First-principles data

According to r2SCAN+rVV10, GeAs4STe6 in P-3m1 has a length of lattice vector a of 4.013 angstrom, a unit-cell parameter c of 23.06 angstrom, a crystallographic density D_x of 6.043 g/cc, a mean distance to the closest neighbouring atom of 2.825 angstrom, a shortest center-to-vertex distance in the Te coordination polyhedron of 2.810 angstrom and a maximum distance from Te to its first-shell neighbors of 2.988 angstrom.

At the r2SCAN+D3(BJ) level, Nb3S4Se4Ti in P3m1 (pressurized to 3 GPa) shows a length of lattice vector a of 3.369 angstrom, a unit-cell parameter c of 24.11 angstrom, a crystallographic density D_x of 5.401 g/cc, a mean distance to the closest neighbouring atom of 2.491 angstrom, a shortest center-to-vertex distance in the Ti coordination polyhedron of 2.402 angstrom and a maximum distance from Ti to its first-shell neighbors of 2.559 angstrom.

At the DFT-PBEsol level, Cu4In3Ni4Pd in P3m1 (pressurized to 3 GPa) shows a length of lattice vector a of 4.181 angstrom, a unit-cell parameter c of 10.41 angstrom, a crystallographic density D_x of 9.906 g/cc and a mean distance to the closest neighbouring atom of 2.509 angstrom.

At the r2SCAN+D3(BJ) level, HfSe6TaZr in P3m1 shows a length of lattice vector a of 3.673 angstrom, a unit-cell parameter c of 18.59 angstrom, a crystallographic density D_x of 7.067 g/cc and a mean distance to the closest neighbouring atom of 2.647 angstrom.